initially clean monoclinic HfO₂(1̄11) with 3.1 HF per nm² adsorbed, in-plane supercell area: 1.31 nm2 by r2SCAN+rVV10 (remark: a rebuilt layer, which a real surface needn't reach) => mean Bader charge of added H bonded to 1 O 0.63 e, mean length of the H-O bonds formed by added H with O coordination number 1 0.971 angstrom
initially bare Si(100), with buckled dimers (p(2×2)), after adsorbing 3.4 Br per nm², 1.18 nm² cell by r2SCAN+rVV10 => mean Bader charge of added Br bonded to 1 Si -0.69 e, mean length of the Br-Si bonds formed by added Br with Si coordination number 1 2.233 angstrom